Mg,W-codoped polar orthorhombic Hf₀.₅Zr₀.₅O₂ (Pca2₁) with 6.25% Mg and 6.25% W on the cation sites, 0 GPa, one Hf₁₄Zr₁₄Mg₂W₂O₆₄ quasirandom supercell, spatially uniform +P to −P switching, tetragonal pathway / r2SCAN (remark: not checked against measurements; the tetragonal structure is distorted) / ferroelectric switching barrier: 40.1 meV per formula unit / reaction energy of polarization switching, E_final − E_initial, without dopant rearrangement: -2.6 meV per formula unit / switched charge density along c divided by two (Ps): 50.4 μC cm⁻²
wurtzite AlN with 16.7% Ca and 16.7% Hf on the cation sublattice, (0001) film with εxx = εyy = +1% in the film plane, one Al₃₂Ca₈Hf₈N₄₈ SQS supercell, all dipoles reversed together via the layered hexagonal structure / HSE06 on r2SCAN+rVV10 geometries (remark: not checked against measurements) / ferroelectric switching barrier: 257.4 meV per formula unit
wurtzite GaN with 16.7% Mg and 16.7% Ge on the cation sublattice, stress-free, one Ga₃₂Mg₈Ge₈N₄₈ SQS, homogeneous ferroelectric reversal along the path through the layered-hexagonal nonpolar reference / PBEsol (remark: not checked against measurements) / ferroelectric switching barrier: 383.3 meV per formula unit / reaction energy of polarization switching, E_final − E_initial, without dopant rearrangement: 1.5 meV per formula unit / switched charge density along c divided by two (Ps): 131.5 μC cm⁻²
wurtzite GaN with Ca on 16.7% of the cation sites and Hf on 16.7% of the cation sites, (0001) film at 0% biaxial strain, one quasi-random Ga32Ca8Hf8N48 cell, uniform polarization reversal through the layered hexagonal structure / HSE06 on r2SCAN+rVV10 geometries (remark: not checked against measurements) / ferroelectric switching barrier: 349.1 meV per formula unit
gadolinium-doped HfO₂ in the polar Pca2_1 phase, Gd on 12.5% of cation sites with compensating V_O on 3.12% of O sites, biaxially strained (-2%) (001) film, single Hf₂₈Gd₄O₆₂ SQS, coherent polarization reversal, O-crossing path through Pbcm (cation planes traversed) / HSE06 on r2SCAN+rVV10 geometries (remark: not checked against measurements) / ferroelectric switching barrier: 204.5 meV per formula unit
wurtzite Al₀.₆₇Sc₀.₃₃N with 8.33% Zn and 8.33% Ti on the cation sublattice, stress-free, one Al₂₄Sc₁₆Ti₄Zn₄N₄₈ SQS, homogeneous ferroelectric reversal along the path through the layered-hexagonal nonpolar reference / LDA (remark: not checked against measurements) / ferroelectric switching barrier: 13.5 meV per formula unit / reaction energy of polarization switching, E_final − E_initial, without dopant rearrangement: 8.9 meV per formula unit / switched charge density along c divided by two (Ps): 88.3 μC cm⁻²
zinc-doped Hf₀.₅Zr₀.₅O₂ in the polar Pca2_1 phase, Zn on 3.12% of cation sites with compensating V_O on 1.56% of O sites, biaxially strained (0%) (111) film, single Zr₁₆Hf₁₅ZnO₆₃ SQS, coherent polarization reversal, O-crossing path through Pbcm (cation planes traversed) / LDA (remark: not checked against measurements) / ferroelectric switching barrier: 144.7 meV per formula unit / reaction energy of polarization switching, E_final − E_initial, without dopant rearrangement: 0.6 meV per formula unit / switched charge density along c divided by two (Ps): 66.3 μC cm⁻²
ferroelectric orthorhombic (Pca2_1) Hf₀.₅Zr₀.₅O₂ with 1.56% uncompensated oxygen vacancies (per O site), (001) film under 0% biaxial strain, one quasirandom Hf₁₆Zr₁₆O₆₃ supercell, lowest of the unconstrained polarization-reversal paths found, 32 f.u. reversed / r2SCAN+rVV10 (remark: not checked against measurements; a path that begins at a vacancy wasn't tried) / ferroelectric switching barrier: 35.8 meV per formula unit
calcium-doped wurtzite ZnS (4.17% of cation sites), 0 GPa, one Zn₄₆Ca₂S₄₈ quasirandom supercell, lowest of the unconstrained ferroelectric switching paths found, 48 formula units / r2SCAN+rVV10 (remark: not checked against measurements) / ferroelectric switching barrier: 79.0 meV per formula unit
ferroelectric orthorhombic (Pca2_1) ZrO₂ with 1.56% uncompensated oxygen vacancies (per O site), (111) film strained -2% biaxially, Zr₃₂O₆₃ model cell, polarization reversed uniformly by way of the tetragonal structure / PBEsol (remark: not checked against measurements) / ferroelectric switching barrier: 32.0 meV per formula unit / reaction energy of polarization switching, E_final − E_initial, without dopant rearrangement: -1.7 meV per formula unit / switched charge density along c divided by two (Ps): 59.6 μC cm⁻²
wurtzite GaN with Ca on 8.33% of the cation sites and Hf on 8.33% of the cation sites, (0001) film at 0% biaxial strain, one quasi-random Ga40Ca4Hf4N48 cell, lowest unconstrained path found for polarization reversal in 48 formula units / LDA (remark: not checked against measurements) / ferroelectric switching barrier: 93.8 meV per formula unit
hexagonal wurtzite AlN having Ca on 6.25% of its cation sites and compensating vacancies on 2.08% of its N sites, 0 GPa, one Al₄₅Ca₃N₄₇ quasirandom supercell, lowest of the unconstrained ferroelectric switching paths found, 48 formula units / PBEsol (remark: not checked against measurements) / ferroelectric switching barrier: 72.7 meV per formula unit